Computed values

crystal  system  functional  result
second intermediate in the aqueous cleavage of the Ge-O bond of GeF3-OSi(OH)3 (a cluster model of a silicate of Ge) by H3PO4  3 further explicit waters, etchant at 1 mol/L, associative path; at this point: adduct  B3LYP-D4/C-PCM  length of the Ge–O bond to the leaving group 1.756 angstrom
intermediate in the aqueous cleavage of the Ge-O bond of Ge(GeH3)3-OGeH3 (a cluster model of germanium's native oxide) by acid hydrolysis with H3O⁺  3 further explicit waters, etchant at 1 mol/L, associative path; at this point: adduct  B3LYP-D4/C-PCM  length of the Ge–O bond to the leaving group 2.416 angstrom
the transition state in the aqueous cleavage of the Ge-O bond of Ge(OH)3-OSiH3 (a cluster model of SiGe's oxide) by water  no further explicit waters, etchant at 1 mol/L, direct path with no adduct; at this point: Ge-O forms, Ge-O breaks and H transfer  B3LYP-D4/C-PCM  length of the Ge–O bond to the leaving group 2.079 angstrom; magnitude of the unstable-mode frequency 1216 cm^-1; length of the forming Ge–O bond 1.915 angstrom; angle between the incoming and leaving groups at the reaction center 69 deg
first intermediate in the dissolution of GeO₂ in water, hydrolysing the Ge-O bond of the cluster model Ge(OGeH₃)₂(OH)-OGeH₃  3 further explicit waters, in pure water, associative path; at this point: adduct  B3LYP-D4/C-PCM  length of the Ge–O bond to the leaving group 1.795 angstrom
TS3 structure on the aqueous-phase pathway for Ge–O scission of Ge(OH)F₂-OGe(OH)₃ (a molecular model of GeO₂) by the HF₂⁻ anion  3 further explicit waters, etchant at 1 mol/L, associative path; at this point: Ge-O breaks  B3LYP-D4/C-PCM  length of the Ge–O bond to the leaving group 1.809 angstrom; magnitude of the unstable-mode frequency 73 cm^-1
fifth intermediate in the aqueous cleavage of the Ge-O bond of GeF3-OSi(OH)3 (a cluster model of a silicate of Ge) by OH⁻  3 further explicit waters, etchant at 1 mol/L, associative path; at this point: adduct  B3LYP-D4/C-PCM  length of the Ge–O bond to the leaving group 2.136 angstrom
second transition state in the aqueous cleavage of the Ge-O bond of Ge(OH)F2-OSiH3 (a cluster model of SiGe's oxide) by F⁻  3 further explicit waters, etchant at 1 mol/L, associative path; at this point: H transfer  B3LYP-D4/C-PCM  length of the Ge–O bond to the leaving group 1.797 angstrom; magnitude of the unstable-mode frequency 114 cm^-1